HSE06 gives the (110) surface of Pd4Te in P-421c (15.2 Å film) a theoretical energy gap of 0.00 eV. GGA-PBEsol gives a neutral Sc vacancy in Sc2Ga2GeO8 in C2/m (26-atom cell) a net spin magnetisation per cell of 3 Bohr magnetons and a highest spin magnetic moment among all atomic sites of 0.770 Bohr magnetons. MACE-MPA-0 (machine-learned potential) predicts that Co-site Ir (IrCo) in PtCo₄Ti in F-43m (1/16 substitution) has a substitution energy E_sub of 0.14 eV. HSE06 predicts that a neutral In monovacancy (VIn) (site 1 of 2) in In₆YLa in P-6m2 (24-atom simulation cell) has a D(E) averaged from about 0.4 eV below to about 0.4 eV above EF of 0.368 states/eV per atom. GGA-PBEsol gives a neutral vanadium monovacancy (v_V) in WVTi₃C₅ in R3m (40-atom simulation cell) a D(E) averaged from about 0.4 eV below to about 0.4 eV above EF of 0.294 states/eV per atom. GGA-PBEsol gives Ge substituting for Sc in thortveitite (Sc2Si2O7) in C2/m (1 in 6) a net spin magnetisation per cell of 0.999 Bohr magnetons and a highest spin magnetic moment among all atomic sites of 0.334 Bohr magnetons. r²SCAN predicts that a (0 0 1) slab of Ir₂La₅ in C2/c (film thickness 3.6 Å) has a ⟨dNN⟩ of 2.705 Å, a slab thickness d between the centres of the outermost atoms of 3.473 Å and a minimum interatomic distance of 2.641 Å. PBEsol+DMFT gives MnTiO₄ in Cccm a maximum long-time d-shell magnetic moment in the paramagnetic phase of 2.906 Bohr magnetons and a largest instantaneous d-shell magnetic moment of 3.116 Bohr magnetons.